First-principles data

DFT (PBEsol) gives Ta-decorated Σ27 (115)[1-10] STGB in face-centered cubic Cu (with 1.0 solute atoms per square nanometre) (remark: the same calculation in r2SCAN missed its lab check; may depend on the cell's size) a lowest segregation energy E_seg,min with respect to the most stable solute site in bulk Cu (negative if bound) of -0.58 eV.
HSE06 on r2SCAN geometries gives a Ga atom (bonded to 4 O; 3.73 Å from the defect) at an O vacancy holding two H (charge +2; as one H on metal and a hydroxyl; the missing O was bonded to 2 In and 1 Ga; nearest metals Ga at 1.9 Å, In at 2.2 Å, In at 2.2 Å, In at 3.4 Å and In at 3.7 Å) in non-crystalline In-Ga oxide of metal composition In:Ga = 2:1 (remark: such values missed their lab check; a learned potential made the glass) a nuclear quadrupole coupling constant C_Q of ⁷¹Ga of 13.6 MHz.
r2SCAN+rVV10 predicts that tetragonal (P42/nmc) ZrO2 with Al on 12.5% of the cation sites and compensating vacancies on 3.12% of the O sites, with the dopants filling adjacent cation planes in turn, normal to the polar phase's a axis (stress-free, Zr28Al4O62 cell) (remark: this method missed its lab check; the polar phase is strongly distorted) has an energy difference from the polar Pca2_1 phase, E − E(Pca2_1) of -9.1 meV per formula unit.
HSE06 ΔSCF on r2SCAN+rVV10 geometries gives a C atom (in C5H5Mn; bonded to H, 2 C and Mn; one of 5 alike) of the adsorbed product of the step Si-H* + MnCp2 → Si-Mn(C5H5)* + CpH on H-terminated Si(100)-(2×1) (one H per dimer atom) (coverage = 0.85/nm2) (remark: not checked against measurements; the product may have lower forms) a C 1s chemical shift referenced to the carbon atom bonded to 4 H in the free CH4 molecule of -1.10 eV.
r2SCAN on HSE06 geometries predicts that Si on Al's site next to Ti on Al's site in wurtzite AlN in P63mc (charge +1, spin 1/2, about C1 symmetry, nucleus: Al with 4 N at 1.86 to 1.95 Å, 3.15 Å from the atom with the most spin) (remark: the isotropic part lacks core polarization) has an isotropic hyperfine parameter a for ²⁷Al of 9.62 MHz and a ²⁷Al anisotropic hyperfine constant b (A∥ = a + 2b) of 0.96 MHz.
B3LYP-D4/C-PCM predicts that the second transition state in the aqueous cleavage of the Si-O bond of SiF-O at a corner of the cube Si8O12, whose other corners bear H (a cluster model of SiO2) by water (3 further explicit waters, in pure water, associative path; at this point: Si-O breaks and 2 H transfers) has a d(Si–O) for the bond to the leaving group of 1.932 Å and a modulus of the imaginary frequency ω_i of 521 cm^-1.
HSE06 ΔSCF on r2SCAN+rVV10 geometries predicts that an O atom (in a molecule with no bond to the surface; bonded to C; one of 6 alike) of intact adsorbed W(CO)6 on non-crystalline Al2O3 carrying 7.2 OH per nm² of surface (coverage = 0.90/nm2) (remark: its lab check passed, but had no case like this; one small patch, and a learned potential made the glass; the surface is metastable, as it has a lower form; a bond of the surface opens) has a BE(O 1s) relative to E_vac of the surface prior to adsorption (single-line experimental calibration) of 538.93 eV and an O 1s binding energy shift relative to the substrate peak of 2.93 eV.
PBE0-D3(BJ)//ωB97X-D3(BJ) gives the gas-phase dissociative ionization e⁻ + W(CO)5(NMe3) → W(CO)4(NMe3) + CO⁺ + 2 e⁻ (remark: not checked against measurements) a thermodynamic threshold energy at 0 K of 15.80 eV.